According to DD-r²SCANH, ferroelectric LiTaO3 in R3c, No. 161 has a calculated smallest direct gap of 5.966 eV. Experimentally, it has a smallest direct gap of 4.9 eV (298 K). According to HISS, tetragonal In4PAs2Sb in P-42m, No. 111 has a calculated band gap of 0.56 eV. According to r²SCAN, L12 Ni3Co in Pm-3m (+0.8% biaxial strain in the (001) plane) has a longest distance from Co to its first shell of neighbours of 2.486 Å. According to HSE, rhombohedral Sn2GeSi2 in R-3m, No. 166 (+1.6% biaxial strain in the (0001) plane) has an energy relative to the unstrained cell of 5.719 meV/atom and a mean in-plane stress, positive in tension of 2.147 GPa. According to HSE, trigonal InAl5N6 in P31m, No. 157 has a calculated band gap of 4.39 eV. According to MACE-MPA-0 (machine-learned potential), orthorhombic Zr4NiCu in Cmmm, No. 65 has a shear modulus (Hill average) of 41.69 GPa, a Young's modulus (Hill average) of 111.7 GPa, a Poisson's ratio (Hill average) of 0.339, a longitudinal speed of sound in a polycrystal of 4.932 km/s, a transverse speed of sound in a polycrystal of 2.433 km/s and an elastic Debye temperature of 304.0 K. According to SOGGA, LiScAlBiO6 in R3 has a mean electronic relative permittivity of 5.188 and a long-wavelength refractive index (mean over directions) of 2.278. At the r²SCAN level, orthorhombic VPd in Pmma, No. 51 shows a formation energy of -0.16 eV/atom. According to r²SCAN, tetragonal Pd2PtAl in P4/mmm, No. 123 has a phonon-limited resistivity at 300 K of 6.0 μΩ cm. According to HSE, monoclinic BaMgB2O5 in C2, No. 5 (+1% biaxial strain in the (100) plane) has a longest distance from Ba to its first shell of neighbours of 3.118 Å and a strain normal to the (100) plane of -0.718 %. According to GW (G0W0@r²SCAN), CdPb2S3 in Immm (+1.6% biaxial strain in the (001) plane) has a calculated smallest direct gap of 1.879 eV. At the WC level, cubic Fr2MoAgBr6 in Fm-3m, No. 225 shows a largest spin moment on one atom of 2.177 μB.